DFT results

hexagonal close-packed Pd | RPBE | lowest Γ-point phonon frequency excluding acoustic modes (imaginary reported as negative) 61.55 cm^-1
ScBiO3 (R3c, no. 161) | GGA-PBEsol | formation energy -2.42 eV/atom